Computed values

We ran r²SCAN+rVV10 on the band of the bend of H bonded to Ge and Si (the higher in wavenumber of 2 such; one mode per cell) at the reacting site after the step Cl* + H* → HCl(g) (with both atoms from the first of two neighbouring top atoms that aren't dimerised (SiH-Cl and GeH-H); each site atom also has an outer H) on otherwise H-terminated Si(001)-2×1 (cell area 2.4 nm²) (remark: the product may have lower forms) and found that its harmonic frequency is 723 cm^-1 and its harmonic frequency of the deuterated isotopologue (D replacing H) is 520 cm^-1.

When the band of the wag of CH2 bonded to two C (one mode per cell) at the reacting site after the step O-H* + Si(nPr)Cl3 → O-Si(nPr)Cl2* + HCl on a-SiO2 surface at a coverage of 4.1 OH/nm² (cell area 1.5 nm²) is calculated with rev-vdW-DF2 (remark: such values missed their lab check in r2SCAN+rVV10; one small patch, and a learned potential made the glass; the product may have lower forms), the harmonic frequency is 1321 cm^-1.